Simulation summary

When monoclinic Li<sub>5</sub>In<sub>2</sub>SbTe<sub>2</sub>Se<sub>2</sub>S<sub>4</sub> in P2 is calculated with r²SCAN+rVV10, the E<sub>f</sub> is -0.91 eV per atom.
When monoclinic BeSb<sub>2</sub> in C2/c is calculated with HSE06, the calculated band gap is 0.64 eV.
When calcium ferrite-type CaAl<sub>2</sub>O<sub>4</sub> in Pnma is calculated with HSE06, the calculated band gap is 6.75 eV.
We ran r2SCAN on tetragonal BaCuSF (barium copper sulfur fluoride) in P4/nmm and found that its shear modulus of elasticity is 31 GPa and its E is 79 GPa.
When monoclinic CuNb<sub>7</sub>S<sub>16</sub> in P2/c is calculated with optB88-vdW, the volume is 19.5 Å^3/atom.
We ran r2SCAN on Ac3AlO6 in P21/c and found that its shear modulus of elasticity is 36 GPa and its E is 100 GPa.
We ran r2SCAN on Rb2CaHgF6 in P21/m and found that its shear modulus of elasticity is 15 GPa and its E is 41 GPa.
We ran PBEsol on rhombohedral Ni<sub>3</sub>Al<sub>2</sub>Sb<sub>2</sub> in R-3m and found that its volume is 16.4 Å^3/atom.
When TlLuCoTeO7 in Imma is calculated with r²SCAN+U, the volume is 12.3 Å^3/atom.
When Sc2SiSe in Cmcm is calculated with r2SCAN, the ρ is 4.26 g/cm3, the energy above the lowest-energy combination of other phases is 4 meV per atom, the cohesive energy is 5.18 eV per atom and the density of states at the Fermi energy is 0.45 per eV per atom.
When hexagonal Re<sub>2</sub>IrC in P-6m2 is calculated with a learned potential, on a structure that the potential relaxed and DFT didn't, the equilibrium volume V<sub>0</sub> from ML force field relaxation only (no DFT relaxation) is 12.11 Å^3/atom, the MLFF formation energy E<sub>form</sub> of the MLFF-optimised structure without DFT re-optimisation is 0.001 eV per atom and the energy relative to competing phases from a machine-learning potential, on a geometry optimized with the potential but not with DFT is 187 meV per atom.
We ran r²SCAN+rVV10 on ScHfP2 in I41/amd and found that its volume is 18.1 Å^3/atom.
We ran r2SCAN on orthorhombic Ti<sub>2</sub>Ir<sub>2</sub>Au<sub>2</sub>Al in Immm (remark: the magnetic order is undecided) and found that its largest local moment is 0.22 μ_B, its magnetization is 0.06 T, its magnitude of the spin polarization at the Fermi level is 33 % and its energy change from FM to the most stable non-FM ordering is 0.0 meV per magnetic atom.
We ran r²SCAN+rVV10 on triclinic BaIrO<sub>5</sub> in P-1 and found that its E<sub>f</sub> is -1.35 eV per atom.
We ran r2SCAN on monoclinic Ba<sub>5</sub>Ag<sub>6</sub>C<sub>32</sub> in P2/m and found that its shear modulus of elasticity is 59 GPa and its E is 146 GPa.
When Rb2TlSbO3 in P213 is calculated with r2SCAN, the ρ is 5.44 g/cm3, the energy above the lowest-energy combination of other phases is -25 meV per atom and the cohesive energy is 3.56 eV per atom.